Simulation summary

* Hf2Ti2C3N (R-3m): PET-OMAD-S (machine-learned potential) min. optical phonon freq. at Γ (imag. as negative) 96.67 cm^-1
* YGaO3 (R3c): GGA-PBE min. optical phonon freq. at Γ (imag. as negative) 154.1 cm^-1
* lead monotelluride (P63/mmc), under biaxial strain of -4.5% in the (0001) plane: CHGNet 0.3.0 (machine-learned potential) min. optical phonon freq. at Γ (imag. as negative) 23.04 cm^-1
* Ag2PbSnS4 (C2/m): PET-OMat-S (machine-learned potential) min. optical phonon freq. at Γ (imag. as negative) 57.21 cm^-1
* MgZn3O4 (Pmm2), at 5 GPa: GGA-PBEsol min. optical phonon freq. at Γ (imag. as negative) 88.46 cm^-1
* FeMn2Ni (P2/m): PET-OMat-S (machine-learned potential) min. optical phonon freq. at Γ (imag. as negative) 107.8 cm^-1
* SnGeSTe (R3m): GGA-PBEsol min. optical phonon freq. at Γ (imag. as negative) 71.06 cm^-1
* SrAl4 (I4/mmm), under biaxial strain of +0.8% in the (100) plane: PET-MAD-S 1.6 (machine-learned potential) min. optical phonon freq. at Γ (imag. as negative) 89.46 cm^-1
* Na2CdSn (P63/mmc): GGA-PBEsol min. optical phonon freq. at Γ (imag. as negative) 33.49 cm^-1
* Cu2O (Pn-3m): PBE+D3(BJ) min. optical phonon freq. at Γ (imag. as negative) 63.01 cm^-1
* titanium orthosilicate (P2), +3% [001] uniaxial strain, lateral dimensions fixed: rigid-ion Morse (force field) min. optical phonon freq. at Γ (imag. as negative) 32.94 cm^-1
* NaO3Cl (P21/m): PBEsol+D3 min. optical phonon freq. at Γ (imag. as negative) 52.50 cm^-1
* In3NPAs (P3m1): PET-OMat-S (machine-learned potential) min. optical phonon freq. at Γ (imag. as negative) 40.78 cm^-1
* GaAl2As3 (P3m1), under biaxial strain of +1.2% in the (0001) plane: GFN1-xTB (tight binding) min. optical phonon freq. at Γ (imag. as negative) 44.43 cm^-1
* SiC3O8 (C2): SevenNet-l3i5 (machine-learned potential) min. optical phonon freq. at Γ (imag. as negative) 86.02 cm^-1
* InGaPAs (P3m1), +1.2% biaxial strain in the (0001) plane: GFN1-xTB (tight binding) min. optical phonon freq. at Γ (imag. as negative) 40.50 cm^-1